[r2SCAN+rVV10] Ra3SnSeS3 (R3m, No. 160): maximum eigenvalue of the hole effective-mass tensor = 0.65 mₑ, energy separation between the highest and second-highest valence bands at the VBM k-point = 1.94 eV, minimum CB to CB+1 separation ΔE_min around the CBM = 0.00 eV, minimum splitting between the top two valence bands near the VBM = 1.78 eV
[PBEsol] Hf2TcIr (Fm-3m, No. 225): phonon-limited resistivity along the most conductive direction at 300 K = 6.83 μΩ-cm, resistivity anisotropy ρ_max/ρ_min = 1.00, electron-phonon resistivity at 77 K in the Ziman approximation = 0.95 μΩ-cm, temperature coefficient of resistivity (TCR) due to electron-phonon scattering at 300 K = 0.367 % per K, electron momentum relaxation time at 300 K (Drude model) = 49.7 fs, plasma frequency (PBEsol) = 3.79 eV
[evGW0] KInO2 (I-42d, No. 122): computed electronic band gap = 4.05 eV
[r2SCAN] RbZnSb3O6 (P3, No. 143): crystal density = 4.45 g/cm3, energy above the convex hull of competing phases = 160 meV/atom, cohesive energy per atom = 3.84 eV atom⁻¹
[r2SCAN] Zn2Mo3O8 (P213, No. 198): total magnetic moment per atom = 0.00 μ_B/atom
[DD-r2SCANH with spin-orbit coupling] RbSrBiO3 (P-3m1): offset of the lowest direct gap above the band gap computed with DD-r²SCANH = 0.20 eV
[r2SCAN] AgBiSnS3 (Pmc21, No. 26): computed E_g^dir = 1.11 eV
[r2SCAN+rVV10] Sc2NF2 (P-3m1, No. 164): crystal density = 3.94 g/cm3, energy above the convex hull of competing phases = 6 meV/atom, cohesive energy per atom = 6.19 eV atom⁻¹, total density of states (TDOS) at E_F = 0.24 per eV per atom
[r2SCAN] Sr3O(O2)2 (I4/mmm): crystal density = 4.72 g/cm3, energy above the convex hull of competing phases = 49 meV/atom
[PBEsol+DMFT at 600 K, paramagnetic] ε-diiron nitride, double counting: following, kelvin: 600: PM-state E_gap (DMFT) = 0.0 eV, mass enhancement m*/m from DFT+DMFT = 4.3, Sommerfeld coefficient γ per formula unit from DMFT = 53.7 mJ/(mol K²), largest long-lived local moment of the paramagnet along a single axis from dynamical mean-field theory = 1.9 μ_B, largest DMFT instantaneous local moment m_inst along the spin quantisation axis = 2.49 μ_B
[HSE06] zircon (ZrSiO4): computed E_g^dir = 6.79 eV
[HSE06 with spin-orbit coupling] PdGeS (P213, No. 198): computed electronic band gap = 0.53 eV
[r2SCAN, averaged at 300 K] Ba2ZnTeO6 (R-3m): direction-averaged hole mass = 2.34 mₑ
[r2SCAN+rVV10] Ca3CN (C2/m, No. 12): V/N = 22.8 A^3/atom
[at 0 K, r2SCAN+rVV10] Zn3AsBr3 (Pm): largest linear electro-optic coefficient at constant strain = 5.06 pm/V, clamped n³r along the optimal direction = 52.4 pm/V, maximum ratio of clamped n³r to the dielectric constant in the field direction = 7.01 pm/V
[r2SCAN] NaAlSiO4 (P1): electronic part of the relative permittivity (ε_el) = 2.25